DFT results

We ran rev-vdW-DF2 on γ-GeSe and found that its heat of formation is -0.25 eV per atom. Experimentally, GeSe (Pnma) has a formation enthalpy of -50.3 kJ/mol, or -0.26066 eV/atom (298.15 K).

When CaFe2O4-type SrY$_2$O$_4$ is calculated with HSE, the heat of formation is -3.44 eV per atom.

When Ca3 Li1 N1 [P6$_3$/mmc] is calculated with r2SCAN+rVV10, the heat of formation is -0.53 eV per atom.

When KCuH2 [I4/mcm] is calculated with r²SCAN, the heat of formation is -0.07 eV per atom.

When Br8 Hg2 Pd1 Rb2 [C2/m] is calculated with r2SCAN+rVV10, the heat of formation is -0.99 eV per atom.

We ran r2SCAN+D4 on Bi1 Cl2 I4 Sb1 [C2/m] and found that its heat of formation is -0.64 eV per atom.

We ran r2SCAN+rVV10 on Br2 Ca2 S1 [P$\bar{3}$m1] and found that its heat of formation is -2.36 eV per atom.

We ran r2SCAN+rVV10 on Na1 Po1 [P4/mmm] and found that its heat of formation is -0.67 eV per atom.